Calculated properties

the NaPrTe2 (100) surface (Fd-3m) (top layer NaPrTe2, then NaPrTe2) was studied in r2SCAN+rVV10 (remark: 4f levels left out), where its directionally averaged tensile surface stress equals 0.4 N/m.